Simulation summary

With DD-r2SCAN, we obtain for Cr on Ga's site in wurtzite GaN (P63mc) (in its lowest form at each charge) (remark: not checked against measurements) a minimum eigenvalue of the elastic dipole tensor P(q = -1), electron chemical potential at the VBM (positive for a defect that expands the host) of 5.2 eV, a P2 (principal elastic dipole components ordered P1 ≤ P2 ≤ P3, positive = expansive), q = -1, EF = E_VBM of 6.2 eV and a largest principal value of the elastic dipole tensor in charge state -1 with the Fermi level at the VBM (positive for lattice expansion) of 6.2 eV.
Calculations on gaseous Ru(C2H4)(CO) (name: carbonyl(ethylene)ruthenium) with ωB97M-V//ωB97X-D3(BJ) yield a Ru 4d weight in the excess-electron MO of the relaxed anion of 67 %, a Ru 5s weight in the excess-electron MO of the relaxed anion of 25 %, a C 2p weight in the excess-electron MO of the relaxed anion of 6 % and a r_rms of the extra electron's orbital in the relaxed anion of 1.6 angstrom.
Calculations on the reaction O-H* + HfCl4 → O-HfCl3* + HCl (first ligand exchange) on hydroxylated monoclinic HfO2(-111) with 2.3 terminal and 2.3 bridging OH/nm² (cell cross-section 1.31 nm² parallel to the surface) with r2SCAN+rVV10 (remark: not checked against measurements) yield a ΔE_rxn from the separated reactants to the separated products of -1.85 eV, a product-complex energy relative to the separated reactants (products adsorbed, not yet desorbed) of -2.21 eV and an E_des (product) of 0.36 eV.
With r2SCAN, we obtain for Sn-doped 4H-SiC (P6₃mc, 0.781% of C sites substituted, 3.8×10²⁰ cm⁻³) (periodic supercell, dopant charge state q = 0, h site next to 4 Si, undoped r2SCAN cell parameters, site point group 3m, SOC not included) (remark: not checked against measurements; another form is close in energy, and other methods may prefer it) an energy shift upon doping of the lowest component of the split valence band maximum of -0.056 eV, a spectral weight (SW) of the lowest of the levels split from the top of the valence band of 86 %, an energy shift upon doping of the second-lowest component of the split valence band maximum of 0.960 eV and a spectral weight of the second-lowest sublevel of the split valence band edge of 8 %.
Calculations on the appearance of Cl⁺ from gaseous GaClI2 under electron impact (co-products: GaI2 + 2 e⁻) with B2GP-PLYP-D3(BJ)//ωB97X-D3(BJ) (remark: not checked against measurements) yield an Eth (thermochemical, 0 K) of 16.83 eV.
Calculations on the reaction Rh(acac)(CO)2(g) + 3/2 Al(CH3)3(g) → Rh(s) + 3/2 Al(acac)(CH3)2(g) + 1/8 Hacac(g) + 3/8 CO2(g) (Hacac: acetylacetone (enol), acac: acetylacetonate) with r2SCAN+rVV10//rev-vdW-DF2 (remark: this method missed its lab check, putting depositions too far uphill) yield an electronic reaction energy ΔEr of -4.56 eV, a ΔG at 200 °C with each gas at 1 bar of -3.65 eV, a ΔG at 300 °C with each gas at 1 bar of -3.49 eV and a ΔG at 400 °C with each gas at 1 bar of -3.33 eV.
Calculations on WCl4 (C2/m) with rev-vdW-DF2 (remark: has imaginary modes) yield a volume of 23.4 Å3/atom.
Calculations on gaseous Ta(OEt) (name: ethoxotantalum) with binary-encounter-Bethe (BEB) theory on Hartree-Fock orbitals with an ωB97M-V threshold (remark: not checked against measurements; Hartree-Fock's electronic state may differ from DFT's) yield an electron-impact ionisation rate coefficient for Maxwellian electrons at kT = 2 eV of 1.6e-15 m³/s, an electron-impact ionisation rate coefficient for Maxwellian electrons at kT = 3 eV of 7.6e-15 m³/s, an electron-impact ionisation rate coefficient for Maxwellian electrons at kT = 5 eV of 3.1e-14 m³/s and an electron-impact ionisation rate coefficient for Maxwellian electrons at kT = 10 eV of 1.1e-13 m³/s.
Calculations on a rearranged form of amorphous SiO2 with free OH, after adsorbing 0.7 HF per nm² (1.45 nm² cell) with r2SCAN+rVV10 (remark: a rebuilt layer, which a real surface needn't reach; from a provisional projection; one patch of a glass that a learned potential made) yield a mean ICOHP per H-O bond, added H with 1 O neighbors of -9.39 eV and an ICOBI-derived mean bond order of H–O bonds formed by added H having 1 O in the first coordination shell of 0.77.
With ωB97M-V//ωB97X-D3(BJ), we obtain for the gas-phase ion-pair formation e⁻ + SnCl4(NMe3) → SnCl4⁻ + NMe3⁺ + e⁻ (remark: not checked against measurements) an Eth (thermochemical, 0 K) of 6.10 eV.
Calculations on a 2-atom Au cluster on bare tetragonal W2N(001), of the β-Mo2N type (lowest flat-lying form) with PBEsol (remark: the surface is metastable, as it has a lower form) yield a smallest Au-Au separation within the cluster of 2.70 angstrom, a shortest interatomic distance to W in the surface of 2.69 angstrom, a total Bader charge of the cluster of -0.82 e, a sum of the Hirshfeld spin moments of the cluster atoms of 0.0 μ_B and an E_adh (vs. isolated cluster at its as-adsorbed geometry, positive if bound) of 4.74 eV.
Calculations on the O atom (of those within 4 Å) whose 1s level changes most at an O vacancy holding one H (charge +1) in amorphous mixed oxide of indium, gallium and zinc in the atomic proportions 1:1:4 with HSE06 ΔSCF on r2SCAN geometries (remark: not checked against measurements; a learned potential made the glass; some sites include a lasting rearrangement of the glass) yield a 1-standard-deviation spread of the O 1s XPS chemical shift over 12 sites of 0.43 eV.
With ωB97M-V//ωB97X-D3(BJ), we obtain for the reaction RuO(OH)2(g) → Ru(OH)2(g) + O(g) (remark: not checked against measurements; a ground state's spin is unsure) a bond dissociation energy at 0 K of 4.48 eV.
Calculations on non-resonant production of the fragment ion pair Ga⁺ + SiH3O⁻ by electron impact on gaseous Ga(OSiH3) with B2GP-PLYP-D3(BJ)//ωB97X-D3(BJ) (remark: not checked against measurements) yield an Eth (thermochemical, 0 K) of 7.89 eV.
Calculations on one impact of a neutral 25 eV Cl atom on clean Si(100)-p(2×2) with buckled dimers (at normal incidence, aiming point 0.1 Å from the highest Si atom, line of incidence 0.10 Å from surface Si and 1.82 Å from Si at a depth of 1.4 Å, substrate at 0 K, depths relative to the highest substrate atom, positive into the substrate) with r2SCAN molecular dynamics (remark: one trajectory, not a mean) yield a distance from the projectile to the nearest atom at 64.4 fs of 2.87 angstrom, a distance from the projectile to the nearest atom at 93.5 fs of 2.28 angstrom, a distance from the projectile to the nearest atom at 169.3 fs of 2.26 angstrom, a distance from the projectile to the nearest atom at 253.2 fs of 2.08 angstrom, a distance from the projectile to the nearest atom at 295.9 fs of 2.18 angstrom and a distance from the projectile to the nearest atom at 379.3 fs of 2.11 angstrom.
Calculations on an O atom (bonded to 1 In, 1 Ga and 1 Zn; 2.00 Å from the defect) at interstitial H (charge -1; as a hydroxyl; nearest metals Zn at 2.5 Å, Ga at 2.9 Å, In at 2.9 Å, Ga at 2.9 Å and In at 3.0 Å) in amorphous mixed oxide of indium, gallium and zinc in the atomic proportions 3:1:2 with r2SCAN (remark: such values missed their lab check; a learned potential made the glass; it may ionize in a larger cell; metals trap two of the electrons, and in HSE06 such forms are almost never as stable as charge +1) yield a ¹⁷O quadrupole coupling C_Q (eQV_zz/h) of -4.38 MHz and a quadrupole asymmetry parameter η of 0.86.
With r2SCAN+rVV10, we obtain for wurtzite ZnO doped with 66.7% Mg on the cation sites ((0001) layer biaxially strained by -3%, one Mg32Zn16O48 quasirandom cell, no configurational averaging) an effective coordination number of magnesium of 4.0, a mean bond distance of Mg to its bonded neighbours of 1.944 angstrom, an effective coordination number of zinc of 4.0, a mean bond distance of Zn to its bonded neighbours of 1.958 angstrom, an effective coordination number of oxygen of 4.0 and a mean bond distance of O to its bonded neighbours of 1.948 angstrom.
With rev-vdW-DF2//r2SCAN+rVV10, we obtain for the reaction O-[C4H12NSi]* + MoCl5 → O-MoCl4* + [C4H12NSi]Cl at a full inhibitor layer of bis(dimethylamino)dimethylsilane (bound by SiMe2(NMe2)2 + H* → SiC4H12N* + C2H7N; 1.4 per nm²), less one molecule per cell, on Cu2O(100) surface bearing 5.6 bridging OH groups per nm², representing the native oxide of copper (cell footprint 1.43 nm²) (remark: not checked against measurements) an energy of the transition state with respect to the separated reactants of 0.52 eV, an Ea from the adsorbed state of 2.70 eV, a ΔE_rxn (separated reactants → adsorbed products) of -0.83 eV and a ΔE_rxn (separated reactants → separated products) of -1.13 eV.
Calculations on S at the Cu(111)/β-Si3N4(0001) coincidence interface (Γ = 1/0.50 atoms/nm², 9:1 interface supercell, twisted by 0°, Si3N4 lattice strained -0.3% and -0.3%) with RPBE (remark: the same calculation in r2SCAN missed its lab check; an idealized interface, with no sites tried inside the Si3N4; the conductor would break within itself first; the fracture surfaces are metastable; includes a transfer of charge that parted faces wouldn't have) yield a Δ(2γ_int) per solute atom in the Rice-Wang model, solute on the Si3N4 fracture surface (negative = embrittling) of -0.06 eV.
With scalar-relativistic r2SCAN, we obtain for a free pair of neutral bromine and bismuth atoms (lowest state found, impact parameter b = 0, vs. Ecm) (remark: not checked against measurements; lacks spin-orbit coupling, which matters here) a minimum interatomic separation R_min in a collision at 1 eV of 2.024 angstrom, a minimum interatomic separation R_min in a collision at 3 eV of 1.938 angstrom, a minimum interatomic separation R_min in a collision at 10 eV of 1.761 angstrom, a minimum interatomic separation R_min in a collision at 30 eV of 1.528 angstrom and a minimum interatomic separation R_min in a collision at 100 eV of 1.231 angstrom.
With CCSD(T)//ωB97X-D3(BJ), we obtain for the appearance of F⁺ from gaseous SiOF(OH) under electron impact (co-products: SiO(OH) + 2 e⁻) (remark: not checked against measurements) an Eth (thermochemical, 0 K) of 23.68 eV.
Calculations on La3Ni3Zn (Cmcm) (r2SCAN-optimized geometry with lattice parameters a < b < c) with PBEsol yield a ballistic-limit conductance per cross-sectional area, current crossing the (111) plane of 0.426 ×10¹⁵ S/m².
Calculations on h-BN-like AlN with 16.7% Lu substitution on the cation sublattice, layers constrained to be planar (Al40Lu8N48 SQS supercell, one configuration, coherent with wurtzite (0001) at 0% biaxial strain) with HSE06 on r2SCAN+rVV10 geometries (remark: this method missed its lab check) yield a calculated electronic band gap (counting any defect levels) of 3.35 eV.
With B2GP-PLYP-D3(BJ)//ωB97X-D3(BJ), we obtain for the gas-phase dissociation AlH3(PH3) → AlH3 + PH3 (remark: not checked against measurements) a bond dissociation energy at 0 K of 0.58 eV.
With rev-vdW-DF2, we obtain for the SiHI adsorbate on the Si termination of TiSi(210) (axis convention b < c < a) a shortest Si-Ti distance (adsorbate Si, surface Ti) of 2.56 angstrom, a minimum Si-Si bond length between adsorbate and surface of 2.59 angstrom, a shortest H-Ti distance (adsorbate H, surface Ti) of 1.96 angstrom, a shortest I-Ti distance (adsorbate I, surface Ti) of 2.84 angstrom, a r(Si–H) within the adsorbate of 1.58 angstrom and a r(Si–I) within the adsorbate of 2.74 angstrom.
With LAK on r2SCAN geometries, we obtain for an O atom (bonded to 2 Ga and 1 Zn; 2.97 Å from the defect) at interstitial H (charge +1; as a hydroxyl; nearest metals In at 2.6 Å, Ga at 2.6 Å, In at 2.8 Å, In at 3.1 Å and In at 3.1 Å) in amorphous mixed oxide of indium, gallium and zinc in the atomic proportions 3:2:1 (remark: such values missed their lab check; a learned potential made the glass; includes a lasting rearrangement of the glass) a ¹⁷O quadrupole coupling C_Q (eQV_zz/h) of 4.14 MHz.
Calculations on the reaction MoCl5 → MoCl4* + Cl* at a full inhibitor layer of 3-hexyne (bound by hexyne → C6H9* + ½ H2; 3.2 per nm²), less one molecule per cell, on bare (0001) face of ruthenium (cell footprint 1.57 nm²) with r2SCAN+rVV10 (remark: an unconfirmed saddle) yield a net Bader charge of the reacting Ru atom at the TS of 0.13 e, a net Bader charge of the reacting Mo atom at the TS of 1.45 e and a net Bader charge of the reacting Cl atom at the TS of -0.51 e.
With r2SCAN with HSE06 band edges, we obtain for the N interstitial in Dy2O3 (Ia-3) (under the most favourable growth conditions for the dopant, Δμ_N = -1.03 eV relative to the elemental phase) (remark: a lower state may be missing; the guest's 4f shell is frozen; not checked against measurements) a formation energy with the Fermi level at midgap of 4.94 eV.
With r2SCAN-D4//ωB97X-D3(BJ), we obtain for the gas-phase dissociation Ru(C6H6)(chd) → Ru(chd) + C6H6 (chd: 1,3-cyclohexadiene) (remark: not checked against measurements) a bond dissociation energy at 0 K of 3.13 eV.
Calculations on the reaction Al(CH3)(Cp)* → Al(CH3)* + (Cp)* on Al-terminated γ-TiAl(110) with harmonic transition-state theory on r2SCAN+rVV10//rev-vdW-DF2 (remark: the same calculation in rev-vdW-DF2 missed its lab check on barriers; the slab's lower magnetic state isn't used) yield a lg(k_fwd/s⁻¹) at 200 °C of 9.1, a lg(k_fwd/s⁻¹) at 300 °C of 9.8, a lg(k_fwd/s⁻¹) at 400 °C of 10.3 and a log10 of the reverse reaction rate per site in s⁻¹ at unit coverages and 300 °C of 6.9.
With PBEsol, we obtain for interstitial F in fcc Ir (Fm-3m) (in the lowest form on its migration path) (remark: this method missed its lab check) a diagonal component of the isotropic elastic dipole tensor, P11 = P22 = P33 (positive for lattice expansion) of 33.4 eV.
Calculations on the 4-formula-unit perovskite SrTiO3 cell containing 1 La and 1 Na in place of Sr atoms (lowest-energy configuration found, zero stress, space group P1, pseudocubic axes with a ≤ b ≤ c) with r2SCAN+rVV10 (remark: not checked against measurements; functionals disagree on how polar it is; the soft mode is very sensitive to the pseudopotentials; the cell is polar, so this may be a frozen ferroelectric's response; its symmetry isn't settled; omits the quantum motion that keeps real SrTiO3 non-polar; includes local shifts around the defects) yield an ionic polarization calculated from formal charges of 5.7 μC/cm².